{"compound": "WBr5 + 5/3 (CH3)2NNH2 → W + 5/3 CH3NCH2 + 5/6 N2 + 5 HBr (W solid, all other species in the gas phase)", "method": "RPBE//rev-vdW-DF2", "remark": "this method missed its lab check, putting depositions too far uphill", "electronic reaction energy [eV]": 1.11, "reaction free energy with each gas at 1 bar (200 °C) [eV]": -2.90, "reaction free energy with each gas at 1 bar (300 °C) [eV]": -3.58, "reaction free energy with each gas at 1 bar (400 °C) [eV]": -4.26}
{"compound": "reaction Ru(hfac)2(CO)2(g) + 5/2 CH3OH(g) + 6 O2(g) → Ru(s) + 6 CO2(g) + 17/2 CO(g) + 12 HF(g)", "system": "hfac: hexafluoroacetylacetonate", "method": "rev-vdW-DF2", "remark": "this method missed its lab check, putting depositions too far uphill", "electronic reaction energy [eV]": -19.84, "reaction free energy with each gas at 1 bar (200 °C) [eV]": -33.00, "reaction free energy with each gas at 1 bar (300 °C) [eV]": -35.53, "reaction free energy with each gas at 1 bar (400 °C) [eV]": -38.06}
{"compound": "reaction Cu(hfac)(cod)(g) + 2 Al(CH3)3(g) → CuAl2(s) + cod(g) + CHCCHCCF2(g) + 2 HCHO(g) + 4 CH3F(g) + 1/2 H2(g)", "system": "cod: 1,5-cyclooctadiene, hfac: hexafluoroacetylacetonate", "method": "r²SCAN+rVV10//rev-vdW-DF2", "remark": "this method missed its lab check, putting depositions too far uphill", "electronic reaction energy [eV]": 6.97, "reaction free energy with each gas at 1 bar (200 °C) [eV]": 2.96, "reaction free energy with each gas at 1 bar (300 °C) [eV]": 2.17, "reaction free energy with each gas at 1 bar (400 °C) [eV]": 1.41}
{"compound": "the reaction TiCpCl3(g) + 3 SiH3Cl(g) → TiSi2(s) + CpH(g) + SiCl2(g) + 2 H2(g) + 4 HCl(g)", "method": "r²SCAN+rVV10//rev-vdW-DF2", "remark": "this method missed its lab check, putting depositions too far uphill", "electronic reaction energy [eV]": 5.61, "reaction free energy with each gas at 1 bar (200 °C) [eV]": 3.12, "reaction free energy with each gas at 1 bar (300 °C) [eV]": 2.64, "reaction free energy with each gas at 1 bar (400 °C) [eV]": 2.15}
{"compound": "the reaction 5 TiI4(g) + 29/3 SiH3CH3(g) → Ti5Si3(s) + 20/3 SiI3CH3(g) + 13 H2(g) + 3 CH4(g)", "method": "RPBE//rev-vdW-DF2", "remark": "this method missed its lab check, putting depositions too far uphill", "electronic reaction energy [eV]": 2.10, "reaction free energy with each gas at 1 bar (200 °C) [eV]": -1.41, "reaction free energy with each gas at 1 bar (300 °C) [eV]": -2.08, "reaction free energy with each gas at 1 bar (400 °C) [eV]": -2.79}
{"compound": "the reaction Al(CH3CH(CH2)CH3)3(g) + 1/4 [CuCl]4(g) → Cu(s) + Al(CH3CH(CH2)CH3)2Cl(g) + CH3C(CH2)CH3(g) + 1/2 H2(g)", "method": "optB88-vdW//rev-vdW-DF2", "remark": "this method missed its lab check, putting depositions too far uphill", "electronic reaction energy [eV]": -0.60, "reaction free energy with each gas at 1 bar (200 °C) [eV]": -1.62, "reaction free energy with each gas at 1 bar (300 °C) [eV]": -1.80, "reaction free energy with each gas at 1 bar (400 °C) [eV]": -1.99}
{"compound": "reaction Ni(CH2CHCH2)Cp(g) + 8 H2O2(g) → Ni(s) + 8 CO2(g) + 13 H2(g)", "method": "r²SCAN+rVV10//rev-vdW-DF2", "remark": "this method missed its lab check, putting depositions too far uphill", "electronic reaction energy [eV]": -21.35, "reaction free energy with each gas at 1 bar (200 °C) [eV]": -30.28, "reaction free energy with each gas at 1 bar (300 °C) [eV]": -31.64, "reaction free energy with each gas at 1 bar (400 °C) [eV]": -33.02}